Simulation summary

According to PBEsol, the (111) surface plane of germanium-I (6.6 Å film, hydrogen-capped) has an E_vac − E_CBM of 3.93 eV.
According to HSE06@PBE, the (110) surface of zinc-blende InP (F-43m) (10.5 Å film) has an E_vac − E_CBM of 3.95 eV. Experiment gives it an electron affinity of 4.38 eV (single crystal, (110) face, photoelectric threshold minus gap).
According to PBE, a (100) film of Cu3In2AlO6 (about 14 Å thick (on the ordered crystal's own axes)) has an E_vac − E_CBM of 5.80 eV.
According to SCAN, a sheet of ZrSSe (P3m1) (1 layer) (remark: doubtful) has an E_vac − E_CBM of 5.13 eV.
At the PBE level, the (112̄0) surface plane of AlGaInP₃ (No. 156) (4.0 Å film) shows an E_vac − E_CBM of 3.68 eV.
At the PBE+D3(BJ) level, the (11-20) surface of KCaCO3F (P-6m2) (7.6 Å film) shows an E_vac − E_CBM of 1.29 eV.
At the HSE06 level, a nanosheet of MoWS₄ shows an E_vac − E_CBM of 3.96 eV.
According to HSE06, the (0001) surface plane of quartz-type germanium dioxide (9.4 Å film) has an E_vac − E_CBM of 4.64 eV.
At the WC level, the (100) surface plane of GeSi₂C₂Sn (No. 119) (3.5 Å film) shows an E_vac − E_CBM of 3.66 eV.
At the HSE06@PBE level, the (001) surface plane of lead fluoride (PbF₂) (No. 92) (12.1 Å film) shows an E_vac − E_CBM of 2.02 eV.
At the HSE06@PBE level, a sheet of PbFI (P4/nmm) (2 layers) shows an E_vac − E_CBM of 4.11 eV.
According to r2SCAN, the (11-20) surface of Ga3AlAs4 (R3m) (10.0 Å film) has an E_vac − E_CBM of 4.27 eV.
According to r2SCAN, a nanosheet of tungsten diselenide (WSe₂) has an E_vac − E_CBM of 3.48 eV.
At the PBEsol level, the (100) surface plane of Pb₂SSe (No. 129) (6.4 Å film) shows an E_vac − E_CBM of 3.99 eV.
At the HSE06@PBE level, the (110) surface of chalcopyrite ZnSnP2 (I-42d) (4.0 Å film) shows an E_vac − E_CBM of 3.99 eV. In the lab, ZnSnP2 (chalcopyrite, I-42d) shows an electron affinity of 4.25 eV.
At the PBEsol level, a nanosheet of Hf₃S₄Se₂ (No. 8) (1 layer) shows an E_vac − E_CBM of 5.14 eV.
According to HSE06, the (112̄0) surface plane of GaIn₂SbAs₂ (No. 156) (4.4 Å film) has an E_vac − E_CBM of 3.48 eV.
At the PBEsol level, the (112̄0) surface plane of GaInSbAs (No. 160) (8.6 Å film) shows an E_vac − E_CBM of 3.91 eV.
According to revPBE+D3(BJ), the (100) surface plane of Ga₂InN₃ (No. 36) (5.0 Å film) has an E_vac − E_CBM of 4.58 eV.
At the PBEsol level, the (010) surface plane of GaCsSe₃ (No. 14) (19.2 Å film) shows an E_vac − E_CBM of 2.55 eV.
At the PBE+D3 level, a nanosheet of Janus SnSSe (No. 156) (2 layers) (remark: doubtful) shows an E_vac − E_CBM of 5.09 eV.
At the PBEsol level, the (010) surface of In2GaSb3 (Imm2) (13.5 Å film) shows an E_vac − E_CBM of 4.19 eV.
According to r2SCAN, a nanosheet of Sc₂Se₂Te (No. 166) (3 layers) has an E_vac − E_CBM of 4.66 eV.
According to PBEsol, the (112̄0) surface plane of CdGePAs (No. 160) (8.1 Å film) has an E_vac − E_CBM of 4.65 eV.